DFT results

PtCu5 [#12] was studied in MEAM (force field) (remark: without LO-TO splitting), where its ω_max(Γ) equals 209 1/cm.

Within GGA-PBEsol, Cu3Pt (111) [#221] (t_film = 10.6 Å) is found to have a DOS near EF (about ±0.2 eV) of 0.405 states/eV per atom.

Within revPBE, the (11-20) surface of NaNbO2 [P63/mmc] (7.4 Å film) is found to have a computed minimum direct band gap of 0.152 eV.

The point defect V_Ti^0 (site 2 of 2) in NbTi3O8 [#65] (24-atom supercell) was studied in r²SCAN, where its mean radial shift ⟨Δr⟩ of the defect's first neighbours (negative if inward) equals 0.135 Å and its maximum host-atom displacement equals 0.186 Å.

Within rSCAN, VAu4 (110) [#87] (t_film = 13.8 Å) is found to have a DOS near EF (about ±0.2 eV) of 0.471 states/eV per atom, a DOS spin polarization near EF of 36.37 % and a maximum site-projected spin moment of 2.292 μ_B.

Within LDA, Mo3VS8 [#187] is found to have a DOS near EF (about ±0.4 eV) of 0.208 states/eV per atom, a DOS spin polarization near EF of -2.60 % and a maximum site-projected spin moment of 0.115 μ_B.

Within GGA-PBEsol, IrRu [#12] is found to have a mean interatomic distance between ruthenium and its 12 nearest neighbouring atoms of 2.685 Å and a mean interatomic distance between iridium and its 12 nearest neighbouring atoms of 2.687 Å.

A nanosheet of BiTeI (bismuth telluride iodide) [#156] (3L) was studied in r²SCAN+D3(BJ) (remark: doubtful), where its ionization potential equals 4.90 eV.

Within r²SCAN, the point defect V_S^0 (site 4 of 6) in TaWMoS6 [#8] (27-atom supercell, referenced to the pure elements) (remark: doubtful: it includes the strain energy of another functional's geometry) is found to have an E_f of 3.06 eV.

Within GGA-PBE, the (100) surface of K2S3 [Cmc21] (3.7 Å film) is found to have an ionization potential of 4.77 eV.

VMoAs2 (10-10) [#164] (t_film = 5.7 Å) was studied in LDA, where its WF equals 4.95 eV.

Within GGA-PBEsol, the (010) surface of CaF2 [Pnma] (5.5 Å film) is found to have an ionization potential of 8.35 eV. When CaF2 (Fm-3m) is measured, the ionisation energy is 11.96 eV (printed as work function, counted from valence band top).